monoclinic Ni1 O6 Sn1 Tl2 (space group C2, #5) | r2SCAN+U | formation energy from the elements -1.22 eV per atom
monoclinic K1 Np1 O4 (space group P2_1/c, #14) | r²SCAN | calculated minimum vertical band gap in the presence of SOC 1.10 eV
Ba3ScTi2O9 (space group P-3m1) | r²SCAN | magnetic moment on the titanium atom -0.03 μB
orthorhombic O7 Os1 Pr3 (space group Cmcm, #63) | HSE06 (remark: 4f levels left out) | calculated minimum vertical gap between the valence and conduction bands 2.47 eV
triclinic C14H12IN3O6 (space group P-1, #2) | r2SCAN+rVV10 | formation energy from the elements -0.18 eV per atom
orthorhombic Ga2 La5 Ni1 (space group Pbam, #55) | r²SCAN | number of electrons in occupied 5d states per La atom 2.2 | occupied La 5d band centre relative to EF -1.37 eV | number of electrons in occupied 4f states per La atom 0.1 | occupied La 4f band centre relative to EF -1.07 eV | number of electrons in occupied 3d states per Ni atom 8.8 | occupied Ni 3d band centre relative to EF -2.32 eV
hexagonal Cs1 Se2 U1 (space group P6_3/mmc, #194) | r2SCAN+rVV10 | N(EF) with SOC 0.23 per eV per atom
monoclinic P1 Te5 Ti4 (space group C2/m, #12) | r²SCAN | second-order elastic constant C11 101 GPa | second-order elastic constant C12 22.0 GPa | second-order elastic constant C13 18.5 GPa | second-order elastic constant C22 120 GPa | second-order elastic constant C23 39.4 GPa | second-order elastic constant C33 108 GPa
hexagonal ordered MnSb0.25As0.75 (space group P-6m2, #187) | r²SCAN | nearest-neighbour bond length d(Mn–As) 2.61 angstrom | nearest-neighbour bond length d(Mn–Sb) 2.74 angstrom
rhombohedral Ga1 Ni1 Te1 (space group R-3m, #166) | r2SCAN+rVV10 | volume-normalized absorption cross section of a small nanosphere in water (400–700 nm) 16 μm²/μm³ | volume-normalized absorption cross section of a small nanosphere in water (700–1350 nm) 8.0 μm²/μm³
anti-Ruddlesden-Popper Ba4Sb2O (space group I4/mmm, #139) | r2SCAN+rVV10 | ⟨q_Bader⟩(Ba) 1.32 e | ⟨q_Bader⟩(Sb) -1.91 e | ⟨q_Bader⟩(O) -1.48 e
monoclinic Bi1 In6 Zn1 (space group C2/m, #12) | r²SCAN | number of electrons in occupied 3d states per Zn atom 10 | occupied Zn 3d band centre relative to EF -7.54 eV | number of electrons in occupied 5s states per In atom 1.3 | occupied In 5s band centre relative to EF -4.76 eV | number of electrons in occupied 5p states per In atom 1.8 | occupied In 5p band centre relative to EF -3.55 eV